First-principles data

formula  case  method  remark  mean bond length of Ba [Å]  shortest bond of Ba [Å]  effective coordination number of Ba  largest displacement of Ba from its ideal site [Å]  mean bond length of Bi [Å]  shortest bond of Bi [Å]
Bi/Na-substituted BaTiO3 in the perovskite structure (1 Ba-site Bi and 1 Ba-site Na per 8 f.u.)  stress-free Cm structure, most stable atomic arrangement found  r2SCAN+rVV10  not checked against measurements; functionals give different space groups  2.814  2.699  11.7  0.20  2.363  2.302